Computed values

Q: What does RPBE//r2SCAN+rVV10 give for the removal of one surface atom as CF2(g) on diamond(111), with one H on each top C atom, after replacing 4.6 H per nm² by F (surface unit cell of 0.88 nm²) (remark: not checked against measurements; an upper bound)?
A: The removal energy at the easiest site found, with any ligands taken from the surface is 8.12 eV.

Q: What does rev-vdW-DF2//r2SCAN+rVV10 give for the reaction Sn(NMe3)* + 4 F* → Sn vacancy + SnF4(NMe3)(g) at a top Sn atom (originally bonded to 6 F) on SnF4(001) (1.65 nm² cell) (remark: not checked against measurements)?
A: The energy required for desorption of the etch product is 3.80 eV.

Task: estimate the LAK on r2SCAN geometries result for an O atom (bonded to 2 Ga and 1 Zn at 1.82 to 1.95 Å) (the lower in coupling of 2 such) in amorphous gallium zinc oxide with an atomic Ga:Zn ratio of 5:1 (quenched structure 8, no defects) (remark: such values missed their lab check; a learned potential made the glass).
Answer: electric quadrupole coupling constant C_Q of the O-17 nucleus 4.88 MHz

Task: estimate the LAK on r2SCAN geometries result for an O atom (bonded to 4 In at 2.10 to 2.42 Å) in a-InGaZnO (In:Ga:Zn = 5:1:3) (quenched structure 5, no defects) (remark: such values missed their lab check; a learned potential made the glass).
Answer: electric quadrupole coupling constant C_Q of the O-17 nucleus 0.95 MHz

Task: estimate the r2SCAN meta-GGA result for a Ga dangling bond (backed by three N) near the interface of SiO2 on the polar faces of Al0.25Ga0.75N (0.6 Å into the Al0.25Ga0.75N from interface 1, the metal face, (0001), of Al0.25Ga0.75N against SiO2, total charge 0, reaction: among the atoms of Ga• + HF, a step that breaks F-H and forms Al-F and O-H) (remark: one path at one site in one model; an end point may not be fully relaxed; the path dips below its end; not checked against measurements).
Answer: energy change of the reaction (products minus reactants) -1.08 eV

Task: estimate the HSE06 hybrid DFT result for a Ge vacancy near the interface of SiO2 on Si0.75Ge0.25(110) strained to Si (4.8 Å into the Si0.75Ge0.25 from interface 1, at a site bonded to 1 Ge + 3 Si) (remark: one site in one model).
Answer: total spin magnetization in charge state 0 0.00 μB and shortest Si–Si internuclear distance across the vacancy with defect charge q = 0 2.71 Å

Q: What does optB88-vdW on rev-vdW-DF2 geometries give for an ordered monolayer of the sulfonic acid C6H6O3S (R-SO3H → RSO3* + ½ H2, R = phenyl) on Co(0001) (clean surface) (3.17 molecules per square nanometre, with 1 in the computational cell) (remark: this kind of calculation missed its lab check; such changes were mostly too negative; noisy by about 0.05 eV)?
A: The ΔWF upon coating is -0.54 eV.

Q: What does r2SCAN+rVV10//rev-vdW-DF2 give for the reaction MoO2(acac)2* → MoO2(CH3C(O)CC(CH3)O)(acac)* + H* on Mo(110) precovered with 4.6 NH per nm² (1.75 nm² cell, acac: acetylacetonate) (remark: the same calculation in rev-vdW-DF2 missed its lab check on clean surfaces' barriers)?
A: The activation energy (Ea) relative to the adsorbed reactant state is 0.70 eV, the transition-state energy relative to the gas-phase reactant is -5.45 eV and the transition-state energy relative to that on the clean surface, both referenced to the gas phase is 0.54 eV.

Q: What does r2SCAN+rVV10 give for SiF4/Si0.5Ge0.5(100) with OH bonded to the dimer Si and H bonded to the dimer Ge, alternating from side to side along the row (undissociated, 0.82 molecules/nm²) (remark: one random arrangement of the alloy)?
A: The O-H(surf)···F hydrogen bond length (shortest, H···F) is 2.11 Å and the largest Si-F bond length change upon adsorption is 0.021 Å.

Task: estimate the LDA on r2SCAN+rVV10 geometries result for an orthorhombic (Pca2_1) Hf0.5Zr0.5O2(001) ferroelectric capacitor with Mo(110) electrodes at zero bias (8 cation layers thick, ordered cation sublattice, bcc Mo matched to the film's in-plane cell, single-domain model with abrupt interfaces, polarization taken relative to cubic fluorite, Pt-substituted first electrode plane at the top interface, polarization pointing away from that interface) (remark: the same calculation in HSE06 missed its lab check; an electrode reconstructed).
Answer: electron SBH at the interface on the tail side of the polarization vector 1.88 eV, electron SBH at the interface on the head side of the polarization vector 1.19 eV, Schottky barrier for holes ΦBp (P away from the contact) 2.07 eV and Schottky barrier for holes ΦBp (P toward the contact) 2.76 eV

Task: estimate the HSE06//r2SCAN+rVV10 result for the reaction H(surface) + HCl(g) → Cl(surface) + H2(g) on 4H-SiC(000-1), with one H on each top C atom, after replacing 1.0 H per nm² by Cl (0.98 nm² cell) (remark: r2SCAN+rVV10 missed its lab check on metals; on the hexagonally stacked one of this polytype's two terraces).
Answer: integral reaction energy at this coverage, averaged from zero coverage 0.94 eV

Task: estimate the rev-vdW-DF2 result for SiH3SiH2 on the Si-terminated tetragonal MoSi2(112) surface at an initial Cl coverage of 4.8 atoms/nm² (1.24 nm² surface supercell) (remark: the surface itself rearranges; the layer rearranges into a higher form than its reference, and a lower one may exist).
Answer: shortest Si-Si bond length at the adsorbate/surface interface 2.37 Å, longest silicon-hydrogen bond length in the adsorbate 1.50 Å and internal Si-Si bond length of the adsorbate 2.35 Å